Computed values

* 2H-MoSe2, P_{Mo} defect: r2SCAN+rVV10 nearest-neighbour P–Se distance, charge state -1 2.37 Å, off-centre displacement of the P atom at charge -1 0.78 Å
* As2Se3 [C2/m], P_{i} defect: DD-RSH-CAM (remark: this charge state isn't settled) nearest-neighbour P–Se distance, charge state +5 2.18 Å, nearest-neighbour P–Se distance, charge state +3 2.25 Å, nearest-neighbour P–Se distance, charge state -1 2.18 Å